Computed values

| formula | space group | system | functional | result | experiment |
|---|---|---|---|---|---|
| PrMoO3 | Pnma | double counting: following, bands: r2scan, kelvin: 600, wavelength: 633 | r²SCAN+DMFT at 600 K with no U on the anions, paramagnetic, at long wavelengths | long-wave refractive index by DMFT 2.72 | - |
| Y2O2Te | C2/c, No. 15 | - | r²SCAN | density 5.77 g/cm³; cohesive energy 6.50 eV/atom | - |
| Cd2SeS | I-42d, No. 122 | temperature: 300, grain: 50 | Boltzmann equation in r²SCAN | mean lattice thermal conductivity at 300 K by the Boltzmann equation in r2SCAN 7.86 W/(m K); lattice thermal conductivity in its worst direction at 300 K by the Boltzmann equation in r2SCAN 7.80 W/(m K); ratio of the best direction's lattice thermal conductivity to the worst's at 300 K by the Boltzmann equation in r2SCAN 1.02; mean width of the phonons, as a share of their frequency, at 300 K by the Boltzmann equation in r2SCAN 2.23 %; share of the lattice thermal conductivity that is tunnelling between modes at 300 K by the Boltzmann equation in r2SCAN 1.72 %; mean lattice thermal conductivity in r2SCAN at 300 K in grains of 50 nm 2.3 W/(m K) | - |
| CsLiSi2Te3 | R3c | - | HSE | calculated band gap 2.1 eV | - |
| ZnGeTe2 | R3m | - | HSE | calculated least direct gap 1.05 eV; density 5.21 g/cm³; energy above competing phases 136 meV/atom | - |
| orthorhombic antiperovskite Ca3SiO | Pnma, No. 62 | - | r²SCAN | net magnetic moment 0.0 μB per atom | - |
| K2HgCl4 | Cmmm | - | r²SCAN | electronic permittivity by r2SCAN 2.55 | - |
| rhombohedral Sb2Se3 | - | - | G0W0 with spin-orbit coupling | calculated band gap 0.2 eV | Sb2Se3 (phase not stated): band gap 1.2 eV (direct, approximate value) |
| Nb3MoN4 | P-6m2, No. 187 | - | r²SCAN | resistivity at 300 K 24 μΩ cm | - |
| La2Tc3Ni | R-3m | - | r²SCAN | formation energy 0.0 eV per atom | - |
| Mo3O4 | P6_3/m, No. 176 | - | r²SCAN | density 6.69 g/cm³; energy above competing phases 276 meV/atom; cohesive energy 5.57 eV/atom; states at Fermi level 0.17 per eV per atom | - |
| Be2NOF5 | P3, No. 143 | - | the Bethe-Salpeter equation for an X-ray absorption spectrum (on r²SCAN's bands) | cross-section at the first peak of the O K edge by the Bethe-Salpeter equation 10.41 Mb | - |